DFT results

* Ca(H₂PO₄)₂·H₂O [#2]: r2SCAN+rVV10 elastic constant C24 0.4 GPa, elastic constant C25 -2.3 GPa, elastic constant C26 13.5 GPa, elastic constant C34 -7.7 GPa, elastic constant C35 1.2 GPa, elastic constant C36 -8.4 GPa
* CaMgPt₂Ga₂ [#164]: r²SCAN elastic constant C11 189 GPa, elastic constant C12 93.4 GPa, elastic constant C13 50.2 GPa, elastic constant C33 86.8 GPa, elastic constant C44 28.4 GPa, elastic constant C14 7.4 GPa
* Ca₂AgIn₃ [#25]: r²SCAN elastic constant C44 39.0 GPa, elastic constant C55 24.9 GPa, elastic constant C66 27.0 GPa
* Ni3AuSb8 [R-3]: r²SCAN elastic constant C11 157 GPa, elastic constant C12 55.2 GPa, elastic constant C13 66.3 GPa, elastic constant C33 148 GPa, elastic constant C44 61.4 GPa, elastic constant C14 15.1 GPa
* Ba₂TaO₅ [#62]: r²SCAN elastic constant C11 140 GPa, elastic constant C12 44.8 GPa, elastic constant C13 55.9 GPa, elastic constant C22 153 GPa, elastic constant C23 53.2 GPa, elastic constant C33 144 GPa
* RuCuAl₂ [#67]: r²SCAN (remark: elastically unstable) elastic constant C11 368 GPa, elastic constant C12 101 GPa, elastic constant C13 82.0 GPa, elastic constant C22 321 GPa, elastic constant C23 102 GPa, elastic constant C33 341 GPa
* Sr₂IrSi₂ [#12]: r²SCAN elastic constant C11 60.9 GPa, elastic constant C12 39.3 GPa, elastic constant C13 28.7 GPa, elastic constant C22 132 GPa, elastic constant C23 30.6 GPa, elastic constant C33 140 GPa
* Co₂Fe₃V(PO₄)₆ [#1]: r2SCAN+U elastic constant C24 -8.5 GPa, elastic constant C25 1.6 GPa, elastic constant C26 -19.4 GPa, elastic constant C34 -10.7 GPa, elastic constant C35 -18.9 GPa, elastic constant C36 -2.0 GPa
* SrMg3Al [P21/m]: r²SCAN elastic constant C11 58.3 GPa, elastic constant C12 18.1 GPa, elastic constant C13 20.7 GPa, elastic constant C22 60.9 GPa, elastic constant C23 25.9 GPa, elastic constant C33 51.1 GPa
* BaCaMgAsP [#36]: r2SCAN+rVV10 elastic constant C11 104 GPa, elastic constant C12 38.5 GPa, elastic constant C13 25.9 GPa, elastic constant C22 88.3 GPa, elastic constant C23 30.8 GPa, elastic constant C33 54.0 GPa
* Fe₉Ga₇O₂₄ [#1]: r2SCAN+U elastic constant C44 77.8 GPa, elastic constant C55 58.4 GPa, elastic constant C66 91.1 GPa, elastic constant C14 -1.8 GPa, elastic constant C15 1.6 GPa, elastic constant C16 -2.2 GPa
* La5Mg4Cu [P4/mmm]: r²SCAN elastic constant C11 51.6 GPa, elastic constant C12 32.4 GPa, elastic constant C13 30.9 GPa, elastic constant C33 46.1 GPa, elastic constant C44 27.9 GPa, elastic constant C66 31.4 GPa
* MgFeP₂O₇ [#2]: r2SCAN+U elastic constant C45 -12.7 GPa, elastic constant C46 4.8 GPa, elastic constant C56 -4.2 GPa
* MnTeS₄ [#10]: r2SCAN+rVV10 elastic constant C11 122 GPa, elastic constant C12 25.1 GPa, elastic constant C13 16.8 GPa, elastic constant C22 128 GPa, elastic constant C23 13.1 GPa, elastic constant C33 29.4 GPa
* PdSe [#84]: r²SCAN elastic constant C11 146 GPa, elastic constant C12 80.3 GPa, elastic constant C13 79.5 GPa, elastic constant C33 163 GPa, elastic constant C44 16.2 GPa, elastic constant C66 31.2 GPa
* La₂ScAl₂ [#127]: r²SCAN elastic constant C11 72.2 GPa, elastic constant C12 35.5 GPa, elastic constant C13 39.0 GPa, elastic constant C33 82.7 GPa, elastic constant C44 40.9 GPa, elastic constant C66 25.7 GPa
* PdSiS₃ [#12]: r2SCAN+rVV10 elastic constant C44 19.7 GPa, elastic constant C55 4.5 GPa, elastic constant C66 5.6 GPa, elastic constant C15 -1.3 GPa, elastic constant C25 -0.5 GPa, elastic constant C35 0.9 GPa
* Nd₅Ni₆In₁₁ [#65]: r²SCAN elastic constant C44 52.3 GPa, elastic constant C55 45.1 GPa, elastic constant C66 41.2 GPa
* NbIr₅Al₄ [#123]: r²SCAN elastic constant C11 469 GPa, elastic constant C12 138 GPa, elastic constant C13 174 GPa, elastic constant C33 420 GPa, elastic constant C44 154 GPa, elastic constant C66 135 GPa
* K₂LiCoH₆ [#164]: r²SCAN elastic constant C11 47.2 GPa, elastic constant C12 13.4 GPa, elastic constant C13 -3.1 GPa, elastic constant C33 70.7 GPa, elastic constant C44 6.1 GPa, elastic constant C14 1.9 GPa
* Ni₄PtZn [#65]: r²SCAN elastic constant C44 115 GPa, elastic constant C55 117 GPa, elastic constant C66 110 GPa
* C₃H₆BiI₂NS₂ [#15]: r2SCAN+rVV10 elastic constant C44 3.0 GPa, elastic constant C55 7.6 GPa, elastic constant C66 3.7 GPa, elastic constant C15 3.3 GPa, elastic constant C25 3.0 GPa, elastic constant C35 -1.7 GPa
* Sr₂LaZn [#99]: r²SCAN elastic constant C11 46.5 GPa, elastic constant C12 8.9 GPa, elastic constant C13 12.0 GPa, elastic constant C33 31.7 GPa, elastic constant C44 13.1 GPa, elastic constant C66 14.5 GPa
* AlNb₃(AsO₄)₆ [#146]: r²SCAN elastic constant C15 1.6 GPa